Simulation summary

[HSE06] monoclinic ZrO2 [P21/c], Si on Zr's site next to Ti on Zr's site, charge -1, spin 1/2, about C1 symmetry, nucleus: O with 1 Ti at 2.12 Å and 3 Zr at 2.14 to 2.26 Å, 2.12 Å from the atom with the most spin: ¹⁷O A-tensor eigenvalue of smallest magnitude = -1.72 MHz, principal component of A(¹⁷O) with the second-largest magnitude = 4.46 MHz, ¹⁷O A-tensor eigenvalue of largest magnitude = 5.19 MHz, core spin-polarisation contribution to A_iso(¹⁷O) = 0.36 MHz